| formula | system | functional | d(C–I) of the breaking bond [Å] | MBO of the breaking C–I bond | length of the forming Rh–C bond [Å] | Rh–C Mayer bond order (forming bond) | length of the forming Rh–I bond [Å] | Rh–I Mayer bond order (forming bond) |
|---|---|---|---|---|---|---|---|---|
| transition state of the gas-phase oxidative addition Rh(hfac)(CO)2 + CH3CH2I → Rh(C2H5)(hfac)I(CO)2 | singlet path; hfac: hexafluoroacetylacetonate | ωB97X-D3(BJ) | 2.55 | 0.58 | 2.56 | 0.37 | 2.58 | 0.73 |